Compound & Symmetry & System & Functional & Remark & Result \\
\hline
Co/Cu(100) (single adatom) & - & - & transition-state theory on PBEsol with r²SCAN+rVV10's prefactor & the same calculation in r2SCAN+rVV10 missed its lab check on barriers; the prefactor is assumed, and may be tenfold off & rate per path of exchange with a surface atom (25 °C) 0.044 s⁻¹; rate per path of exchange with a surface atom (100 °C) 28 s⁻¹; rate per path of exchange with a surface atom (250 °C) 43000 s⁻¹; rate per path of exchange with a surface atom (400 °C) 2.5e+06 s⁻¹ \\
hydroxylated α-Al2O3(0001), with 15.3 bridging OH per nm² & - & C atom (in C2H6Al; bonded to 3 H and Al; C-Al 2.02 Å) of the adsorbed product of the step O-SiMe3* + Al2Me6 → O-Al2Me5* + SiMe4 (earlier: SiMe3(NMe2) binds at O-H and loses NMe2 as HNMe2), coverage 0.73 per nm² & r²SCAN ΔSCF on r²SCAN+rVV10 geometries & its lab check passed, but had no case like this; the product may have lower forms & core-level C 1s binding energy (from the vacuum level of the adsorbate-free surface, calibrated to one measured line) 288.06 eV \\
amorphous oxide of In and Zn in the atomic ratio 1:5 & - & Zn atom (bonded to 4 O at 1.92 to 2.06 Å) (the lower in coupling of 2 such), no defects, quench #1 & r²SCAN with semicore states & such values missed their lab check; a learned potential made the glass & quadrupole coupling C_Q of ⁶⁷Zn -20.6 MHz \\
Sc-doped wurtzite AlN with Sc on 8.33% of cation sites & - & (0001) film, -2% biaxial strain, one Al₄₄Sc₄N₄₈ SQS & r²SCAN+rVV10 & not checked against measurements & longitudinal sound speed along c at open circuit 10.96 km/s \\
hydroxylated ZrO₂(1̄11) in the monoclinic phase, with 4.5 bridging OH/nm² & - & reaction [C4H8O]H* + Ru(EtCp)2 → [C4H8O]Ru(EtCp)* + EtCpH (Ru(EtCp)2 = bis(ethylcyclopentadienyl)ruthenium) at a full inhibitor layer of butanal (bound by butanal + H* → C4H9O*; 3.0 per nm²), supercell area of 1.33 nm² & HSE06-D3(BJ)//r²SCAN+rVV10 & not checked against measurements; the separated products may be too high & reaction energy (from the separated reactants to the separated products) 1.37 eV \\
amorphous SiO₂ with 4.1 OH/nm² & - & tris(dimethylamino)silane adsorbed, lateral cell area 1.45 nm², under 10 Pa of gas & transition-state theory on optB88-vdW//r²SCAN+rVV10 & not checked against measurements; one patch of a glass that a learned potential made; the slab has a lower form & log10 of the equilibrium fractional coverage by the intact molecule, ignoring reactions (250 °C) -2.1 \\
Zr-O bond breaking by H₃PO₄(aq) in ZrO₂ modeled as a ZrF₃-OZr(OH)₃ cluster & - & extra explicit waters: 3, etchant: 1 M, path: new group binds to the metal first & ωB97M-V/SMD//B3LYP-D4 & this method missed its lab check; the metal has fewer neighbors than in many solids, so may react far more easily than its film; the metal may hold too few waters; ωB97M-V's barriers on metals are below measured ones; forms with a further bridge, which can be much lower, were left out & gas-phase electronic part of the Gibbs energy barrier at 25 °C 157.1 kJ/mol; continuum solvation part of the Gibbs energy barrier at 25 °C -88.8 kJ/mol; zero-point part of the Gibbs energy barrier at 25 °C -4.3 kJ/mol; thermal enthalpy part of the Gibbs energy barrier at 25 °C 1.2 kJ/mol; entropic (-TΔS) part of the Gibbs energy barrier at 25 °C -2.2 kJ/mol \\
diamond-cubic germanium & Fd3̄m, No. 227 & point defect Br_{Ge}, q = +1, without phonon-carrier scattering & r²SCAN + T-matrix and Boltzmann transport & this method missed its lab check on dopants that give free carriers; rough, as its electronic state depends on the k-points; rough, as an atom is too loosely held to be harmonic & threshold defect concentration (lowering the lattice thermal conductivity at 300 K by 10%) 4.3e+18 cm⁻³; threshold defect concentration (lowering the lattice thermal conductivity at 300 K by 50%) 8.1e+19 cm⁻³ \\
formation of B* and Me-amd* from BN(C(CH₃)(NCH₃))(CH₃)* on the (111) facet of Ir & - & Me-amd: N,N'-dimethylacetamidinate & harmonic transition-state theory on rev-vdW-DF2 & this method missed its lab check on barriers & log10 of the forward rate constant in s⁻¹ (200 °C) -2.5; log10 of the forward rate constant in s⁻¹ (300 °C) 0.1; log10 of the forward rate constant in s⁻¹ (400 °C) 2.0; log10 of the backward rate constant in s⁻¹ (300 °C, per site at unit coverages) 7.4 \\
β-silicon nitride & - & Ti_{Si}–V_{N} pair, charge +1, on the N site with 3 Si at 1.73 Å, atom: N with 2 Si at 1.72 to 1.73 Å and 1 Ti at 1.87 Å, 1.9 Å from the defect & PBEsol ΔSCF on r²SCAN geometries & such values missed their lab check & core-level N 1s binding-energy shift (relative to the same site in the perfect crystal) -0.02 eV; core-level N 1s binding-energy shift (relative to the mean over N's sites in the perfect crystal) 0.08 eV \\
outward migration of oxygen at the Al/Sc-terminated (111) surface of Al₃Sc & - & initial state: most stable site 2.15–4.3 Å deep, final state: most stable subsurface site down to 2.15 Å, moving atom: the most weakly adsorbed of 4 O per cell (4.6 nm⁻²), others remain adsorbed & r²SCAN+rVV10 + harmonic transition-state theory on rescaled rev-vdW-DF2 geometries and vibrations & not checked against measurements; a lower route may have been missed & log10 of the rate constant in s⁻¹ (200 °C) 9.4; log10 of the rate constant in s⁻¹ (300 °C) 10.0; log10 of the rate constant in s⁻¹ (400 °C) 10.5 \\
Mg-doped wurtzite BeO with Mg on 4.17% of cation sites & - & σ = 0, single SQS configuration, Be₄₆Mg₂O₄₈ & r2SCAN & not checked against measurements & longitudinal sound speed along c at open circuit 12.34 km/s \\
sixfold-coordinated site on GaF₃(011̄2) & - & reaction Ga* + 3 F* + 2 HCl(g) → Ga vacancy + GaFCl2(g) + 2 HF(g) at a top Ga atom (originally bonded to 6 F), cell area 2.01 nm² & HSE06-D3(BJ)//r²SCAN+rVV10 & r2SCAN+rVV10 missed its lab check on which materials etch & overall reaction energy per atom removed 3.19 eV \\
Pt(111) whose terrace holds 0.9 F atoms per nm² & - & etch step *PtF2 + *F → PtF3(g) (the Pt is an adatom, and takes F from the terrace), cell area 1.07 nm² & r²SCAN+rVV10 & not checked against measurements; its electronic state is in doubt; the open-shell product is less sure & overall barrier (largest rise from any state to a later one, desorption included) 3.87 eV \\
gas-phase electron-impact dissociative ionization e + IrF₃Cl → IrF₂Cl⁺ + F + 2e & - & - & CCSD(T)//ωB97X-D3(BJ) & not checked against measurements; a ground state's spin is unsure & thermochemical threshold energy at 0 K 13.86 eV \\
the gas-phase ion-pair formation e⁻ + IrCp(CNMe) → Ir(CNMe)⁺ + Cp⁻ + e⁻ & - & CNMe: methyl isocyanide & ωB97M-V//ωB97X-D3(BJ) & not checked against measurements; a ground state's spin is unsure & thermochemical threshold energy at 0 K 8.52 eV \\
CoAl & Pm-3m & free-standing 1.2 nm thick (110) film, 6 atomic layers, with 8.9 Cl atoms/nm² adsorbed in an ordered layer on the top face & RPBE on rescaled PBEsol geometries & this method missed its lab check on elements' work functions & work function (mean of the top and bottom faces) 4.84 eV \\
reaction Mo(N(CH3)2)2* → Mo(CH3NCH2)(N(CH3)2)* + H* on Mo/N-terminated β-Mo2N(001) & - & - & r²SCAN+rVV10//rev-vdW-DF2 & the same calculation in rev-vdW-DF2 missed its lab check; the barrier may be too low, as DFT didn't follow the whole path & activation barrier from the adsorbed reactant 0.70 eV \\
4H-silicon carbide & - & point defect Feᵢ, 4H polytype, charge -1, spin 1/2, about C1 symmetry, nucleus: Fe with 4 C at 1.98 to 2.02 Å and 6 Si at 2.19 to 2.27 Å, part of the defect and with the most spin & PBEsol on HSE06 geometries & - & net spin on the atom (in its Voronoi cell) 0.671 electrons \\
zinc-blende GaSb & F-43m & As on Ga's site & r²SCAN+rVV10 with HSE06 band edges & an unsure finite-size correction; spin-orbit coupling matters here, and is left out & transition level above valence band (+1/0) 0.43 eV; transition level below conduction band (+1/0) 0.44 eV \\
the aqueous cleavage of the Ge-Si bond of GeF3-SiH3 (a cluster model of SiGe) by water & - & 3 further explicit waters, in pure water, associative path & ωB97M-V/C-PCM//B3LYP-D4 & this method missed its lab check; ωB97M-V's barriers for Ge and SiGe are far above those from measured etch rates & Gibbs energy barrier at 25 °C (largest rise from the reactants or any minimum reached first) 193.1 kJ/mol; log10 of the Eyring rate per bond in s⁻¹ (25 °C, in pure water) -21.0 \\
aqueous oxidation of the Si-Si bond of Si(SiH3)(CH3)(OH)-SiH3 (a cluster model of silicon with carbon) by H2O2 & - & 3 additional explicit water molecules, 1 M etchant, stepwise oxidation & B3LYP-D4/C-PCM & this method missed its lab check & Gibbs energy rise at 25 °C (between the two points that set ωB97M-V's barrier) 111.4 kJ/mol \\
the reaction AlH(CH3)2* + TiF4* → AlH(CH3)2F* + TiF3* on Al-terminated γ-TiAl(110) & - & - & r²SCAN+rVV10//rev-vdW-DF2 & the same calculation in rev-vdW-DF2 missed its lab check; the slab's lower magnetic state isn't used & activation barrier from the separately adsorbed reactants 0.92 eV \\
MoSi₂ (molybdenum disilicide) & I4/mmm, No. 139 & point defect Ru_{Mo}, Δμ_i ≤ 0 and vacancy E_f ≥ 0 as the only bounds on the rich limits, no limits from other compounds & optB86b-vdW on r²SCAN geometries & not checked against measurements; may not be converged with the cell's size & solution energy (Mo-rich, Ru from bulk Ru) 0.56 eV; solution energy (Si-rich, Ru from bulk Ru) -0.81 eV \\
decomposition of C₂H₄* to CH₂CH* and H* on the Sc/Si-terminated (010) surface of ScSi indexed with c < a < b & - & - & optB88-vdW//rev-vdW-DF2 & the same calculation in rev-vdW-DF2 missed its lab check & activation barrier from the adsorbed reactant 0.90 eV; energy of the transition state relative to the gas-phase reactant -0.07 eV \\
reaction TaBr5(g) + 2 SiCl4(g) + 13/2 H2(g) → TaSi2(s) + 5 HBr(g) + 8 HCl(g) & - & - & r²SCAN+rVV10//rev-vdW-DF2 & this method missed its lab check, putting depositions too far uphill & electronic reaction energy 8.98 eV; reaction free energy with each gas at 1 bar (200 °C) 6.25 eV; reaction free energy with each gas at 1 bar (300 °C) 5.69 eV; reaction free energy with each gas at 1 bar (400 °C) 5.14 eV \\
gas-phase dissociation AlH2(NEt2) → AlH2 + NEt2 & - & - & r²SCAN-D4//ωB97X-D3(BJ) & not checked against measurements & bond dissociation energy at 0 K 3.70 eV \\
gaseous InCl3(AsH3) & - & name: (arsine)trichloroindium & ωB97X-D3(BJ) & - & In-Cl distance (center to ligand) 2.317 Å; In-As distance 2.706 Å; smallest As-In-Cl angle 98 degrees; largest As-In-Cl angle 99 degrees; Cl-In-Cl angle 118 degrees \\
a single Cu adatom on one layer of pseudomorphic Mo on Ta(110) & - & - & RPBE & not checked against measurements; the added element's arrangement is assumed & hopping diffusion barrier in the easiest direction 0.244 eV \\
dicobalt hexacarbonyl tert-butylacetylene adsorbed on amorphous InGaZnO4 with 6.9 OH per nm² & - & undissociated, 0.43 molecules/nm² & r²SCAN+rVV10 & one small patch, and a learned potential made the glass; the surface is metastable, as it has a lower form & shortest hydrogen bond (O-H···O, from the surface's H to the acceptor) 2.12 Å; largest change in Co-C bond length on adsorption 0.012 Å \\
tetragonal rutile tin dioxide & - & point defect B_{Sn}, charge state -1, B relaxed off-center, resembling an interstitial–vacancy pair & HSE06 & - & on-site force constant of B (softest direction) 13.8 eV/Å²; on-site force constant of B (intermediate direction) 40.8 eV/Å²; on-site force constant of B (stiffest direction) 41.1 eV/Å² \\
tetragonal (P42/nmc) ZrO2 with La on 6.25% of the cation sites and W on 3.12% of the cation sites & - & stress-free, one quasi-random Zr29La2WO64 cell & r²SCAN+rVV10 & this method missed its lab check & mean static permittivity (at fixed strain) 42.2; lowest principal static permittivity (at fixed strain) 21.2; middle principal static permittivity (at fixed strain) 52.6; highest principal static permittivity (at fixed strain) 52.7 \\